r2SCAN+rVV10 run on (101) surface of α-cristobalite SiO₂ with a single-silanol density of 4.9 nm⁻², etch step (*O)Si(CH3)3 + HF(g) + NH3(g) → *OH + NH3(g) + SiF(CH3)3(g) (HF breaking the last Si-O back bond, with NH3 as the proton's relay), periodic slab with a lateral area of 1.63 nm² (remark: not checked against measurements) finished: co-adsorption energy of both molecules before reaction (negative if bound) = -1.64 eV, reaction energy (from the separated reactants to the separated products, at the best site found) = -0.16 eV
HSE06-D3(BJ)//r2SCAN+rVV10 run on Si(110), with one H on each top Si atom, etch step (*Si)(*SiH)2SiF + HF(g) + H2O(g) → (*SiH)2SiF2 + *SiH + H2O(g) (HF breaking the Si-Si back bond, with H2O as the proton's relay), 1.25 nm² cell (remark: not checked against measurements) finished: co-adsorption energy of both molecules before reaction (negative if bound) = -0.77 eV, reaction energy (from the separated reactants to the separated products) = -0.78 eV, reaction energy (from the separated reactants to the adsorbed products, before desorption) = -1.00 eV, desorption energy of the gaseous product = 0.21 eV